When (cyclopentadienyl)tris(dimethylamido)hafnium adsorbed on a full inhibitor layer of trimethoxy(phenyl)silane (bound by SiPh(OMe)3 + H* → SiC8H11O2* + CH4O; 2.5 per nm²), less one molecule per cell, on amorphous HfO2 film surface with an areal OH density of 6.7/nm² (1.19 nm² periodic slab model) is calculated with transition-state theory on r2SCAN+rVV10 (remark: not checked against measurements; one patch of a glass that a learned potential made; the reference layer relaxed to a lower form; with estimated vibrations), the Ea(molecular desorption, 250 °C) in the Arrhenius rate law is 0.98 eV, the log10 of the pre-exponential factor for molecular desorption in s⁻¹ at 250 °C is 19.1, the 150 °C rate constant for desorption as the intact molecule, as log10(k/s⁻¹) is 7.4, the 250 °C rate constant for desorption as the intact molecule, as log10(k/s⁻¹) is 9.6 and the 350 °C rate constant for desorption as the intact molecule, as log10(k/s⁻¹) is 11.1.
When HfCl4 adsorbed on a full inhibitor layer of (dimethylamino)trimethylsilane (bound by SiMe3(NMe2) → SiC5H14N* + ½ H2; 2.2 per nm²) on bare Ru(10-10) surface (0.92 nm² periodic slab model) is calculated with transition-state theory on r2SCAN+rVV10 (remark: not checked against measurements; it binds more strongly between the inhibitors; r2SCAN+rVV10's magnetism here may be an artefact; with estimated vibrations), the Ea(molecular desorption, 250 °C) in the Arrhenius rate law is 0.88 eV, the log10 of the pre-exponential factor for molecular desorption in s⁻¹ at 250 °C is 17.9, the 150 °C rate constant for desorption as the intact molecule, as log10(k/s⁻¹) is 7.4, the 250 °C rate constant for desorption as the intact molecule, as log10(k/s⁻¹) is 9.4 and the 350 °C rate constant for desorption as the intact molecule, as log10(k/s⁻¹) is 10.7.
When RuO4 adsorbed on a full inhibitor layer of butyltrihydroxysilane (bound by Si(nBu)(OH)3 → SiC4H11O3* + ½ H2; 5.6 per nm²) on clean TiN(100) surface (1.78 nm² periodic slab model) is calculated with transition-state theory on optB88-vdW//r2SCAN+rVV10 (remark: not checked against measurements; with estimated vibrations), the Ea(molecular desorption, 250 °C) in the Arrhenius rate law is 0.52 eV, the 150 °C rate constant for desorption as the intact molecule, as log10(k/s⁻¹) is 9.2, the 250 °C rate constant for desorption as the intact molecule, as log10(k/s⁻¹) is 10.4 and the 350 °C rate constant for desorption as the intact molecule, as log10(k/s⁻¹) is 11.2.
When bis(2,4-dimethylpentadienyl)ruthenium adsorbed on bare Cu(111) (1.48 nm² cell) is calculated with transition-state theory on r2SCAN+rVV10, the Ea(molecular desorption, 250 °C) in the Arrhenius rate law is 1.10 eV, the log10 of the pre-exponential factor for molecular desorption in s⁻¹ at 250 °C is 17.1, the 150 °C rate constant for desorption as the intact molecule, as log10(k/s⁻¹) is 4.0, the 250 °C rate constant for desorption as the intact molecule, as log10(k/s⁻¹) is 6.5, the 350 °C rate constant for desorption as the intact molecule, as log10(k/s⁻¹) is 8.2 and the 450 °C rate constant for desorption as the intact molecule, as log10(k/s⁻¹) is 9.4.
When HfCl4 adsorbed on NH2/H-terminated Si(100)-(2×1) (one of each per dimer, all NH2 on the same side of the dimer row) (1.18 nm² periodic slab model) is calculated with transition-state theory on r2SCAN+rVV10 (remark: not checked against measurements), the Ea(molecular desorption, 250 °C) in the Arrhenius rate law is 1.68 eV, the log10 of the pre-exponential factor for molecular desorption in s⁻¹ at 250 °C is 18.4, the 150 °C rate constant for desorption as the intact molecule, as log10(k/s⁻¹) is -1.7, the 250 °C rate constant for desorption as the intact molecule, as log10(k/s⁻¹) is 2.1, the 350 °C rate constant for desorption as the intact molecule, as log10(k/s⁻¹) is 4.7 and the 450 °C rate constant for desorption as the intact molecule, as log10(k/s⁻¹) is 6.6.
When bis(ethylcyclopentadienyl)ruthenium adsorbed on a full inhibitor layer of (dimethylamino)trimethylsilane (bound by SiMe3(NMe2) → SiC3H9* + C2H6N*; 1.2 per nm²) on W(110), with half a layer of O in threefold hollows (2×1) (1.70 nm² cell) is calculated with transition-state theory on optB88-vdW//r2SCAN+rVV10 (remark: not checked against measurements; with estimated vibrations), the Ea(molecular desorption, 250 °C) in the Arrhenius rate law is 1.19 eV, the 150 °C rate constant for desorption as the intact molecule, as log10(k/s⁻¹) is 4.0, the 250 °C rate constant for desorption as the intact molecule, as log10(k/s⁻¹) is 6.8 and the 350 °C rate constant for desorption as the intact molecule, as log10(k/s⁻¹) is 8.6.
When tricarbonyl(trimethylenemethane)ruthenium adsorbed on a full inhibitor layer of 1,3-diisopropylimidazol-2-ylidene (bound by IiPr + H* → C9H17N2*; 0.7 per nm²) on amorphous SiO2 with 4.1 OH per nm² (1.45 nm² cell) is calculated with transition-state theory on ωB97M-V//r2SCAN+rVV10 (remark: not checked against measurements; one patch of a glass that a learned potential made; the slab has a lower form; with estimated vibrations), the Ea(molecular desorption, 250 °C) in the Arrhenius rate law is 0.60 eV, the 150 °C rate constant for desorption as the intact molecule, as log10(k/s⁻¹) is 10.4, the 250 °C rate constant for desorption as the intact molecule, as log10(k/s⁻¹) is 11.8 and the 350 °C rate constant for desorption as the intact molecule, as log10(k/s⁻¹) is 12.7.
We ran transition-state theory on ωB97M-V//r2SCAN+rVV10 on tricarbonyl(trimethylenemethane)ruthenium adsorbed on a full inhibitor layer of aniline (bound by aniline → C6H6N* + H*; 2.7 per nm²), less one molecule per cell, on bare amorphous Al2O3 (1.11 nm² cell) (remark: not checked against measurements; one patch of a glass that a learned potential made; with estimated vibrations) and found that its Ea(molecular desorption, 250 °C) in the Arrhenius rate law is 0.90 eV, its 150 °C rate constant for desorption as the intact molecule, as log10(k/s⁻¹) is 6.8, its 250 °C rate constant for desorption as the intact molecule, as log10(k/s⁻¹) is 8.9 and its 350 °C rate constant for desorption as the intact molecule, as log10(k/s⁻¹) is 10.2.